Experiment gives Ti (P63/mmc) a mean surface energy of 1.7 J/m². We ran PET-OMat-S (machine-learned potential) on the (0001) surface of alpha-Ti (P63/mmc) (9.3 Å film) and found that its surface energy σ is 1.71 J/m^2.
We ran vdW-DF-cx on the (100) face of ordered AlP<sub>0.6</sub>As<sub>0.4</sub> (Imm2, orthorhombic) (film thickness 5.9 Å) (remark: doubtful: it includes the strain energy of another functional's geometry) and found that its surface energy σ is 1.08 J/m^2.
When the (110) face of AgAl<sub>2</sub>Cu (P4mm, tetragonal) (film thickness 8.0 Å) is calculated with MACE-MPA-0 (machine-learned potential), the surface energy σ is 0.92 J/m^2.
Measurements on SiO2 (amorphous, fused silica) find a mean surface energy of 0.3 J/m² (approximate, solid-vapour). When the (001) surface of α-cristobalite SiO2 (P41212) (8.9 Å film) is calculated with GGA-PBEsol (remark: doubtful: it includes the strain energy of another functional's geometry), the surface energy σ is 2.05 J/m^2.